Computed values

An O atom (bonded to 2 In and 1 Zn; 3.04 Å from the defect) at an O vacancy holding two H (charge 0; as two H on metals; the missing O was bonded to 2 In and 1 Ga; nearest metals Ga at 1.9 Å, In at 2.3 Å, In at 2.3 Å, In at 3.5 Å and Zn at 4.0 Å) in amorphous InGaZnO4 of low density (4.75 g/cm³) was studied in r2SCAN (remark: not checked against measurements; a learned potential made the glass; with the core hole its sign may differ), where its initial-state chemical shift of the O 1s binding energy from its mean in the defect-free film equals -0.08 eV and its change in the atom's initial-state O 1s binding energy on introducing the defect equals 0.30 eV.